Formula	Space group	Method	Remark	V/N [Å^3/atom]
Au2BrI	P-421m	PET-MAD-S 1.6+D3(BJ) (machine-learned potential)	-	29.4
Co3In2Ge2	Immm	HSE	-	14.7
CaS3	Aea2	vdW-DF3-opt2	-	21.6
TiFeCo3Au	R3m	r²SCAN	doubtful	12.9